DFT results

compound; space group; system; theory; specific surface energy [J/m²]
indium gallium aluminum arsenide (In8Ga3AlAs12); P1; (33-1) surface plane; r²SCAN; 0.6